(11-20) hexagonal intermetallic BaPtZn surface in P-6m2, no. 187, 17.5 Å film by PBEsol → E_surf 0.80 J m⁻²
Y2VAsO8 in I-4m2, (100) surface, 7.1 Å film by rSCAN (remark: doubtful: it includes the strain energy of another functional's geometry) → E_surf 0.66 J m⁻²
(11-20) hexagonal LaSF surface in P-6m2, no. 187, 16.4 Å film by vdW-DF-cx (remark: doubtful: it includes the strain energy of another functional's geometry) → E_surf 1.05 J m⁻²
(101) tetragonal intermetallic Au8Al surface in I4/mmm, no. 139, 10.8 Å film by LDA (remark: doubtful: it includes the strain energy of another functional's geometry) → E_surf 1.63 J m⁻²